DFT results

Crystal; Case; Theory; Remark; Result
GaN with SiO₂ films on its polar faces; "Ga atom (bonded to 3 N at 1.87 to 1.88 Å; 2.4 Å from the defect's centre; 5.7 Å into the GaN from the interface at the Ga face (0001) of GaN) (the lower in binding energy of 2 such) at an N vacancy (charge +3; 5.9 Å into the GaN from the interface at the N face (000-1) of GaN) in a stack"; r2SCAN ΔSCF on HSE06 geometries; "atoms' shifts narrowly missed their lab check; one small model of the interface; not converged with the cell's size"; ΔEB(Ga 2p) with respect to the mean EB inside the GaN without the defect 1.69 eV
otherwise H-covered 4H-SiC(11-20); band of the bend of SiH bonded to three C (6 modes per cell) at the reacting site before the step SiH4(g) → SiH3* + H* (at two bonded surface atoms (bare Si and bare C)), 1.1 nm² cell; r2SCAN+rVV10; less sure, as it couples to atoms that were held; "minimum harmonic wavenumber among the band's modes 771 1/cm; highest harmonic frequency in the band 843 1/cm; harmonic frequency (E ⊥ surface) 787 1/cm; harmonic wavenumber ν̃ probed by an in-plane electric field 803 1/cm"